At the DFT (r2SCAN) level, V8Cr2Mn (C2/m, No. 12) shows a mean Bader charge (V) of 0.27 e, a mean Bader charge (Cr) of -0.61 e and a mean Bader charge (Mn) of -0.95 e.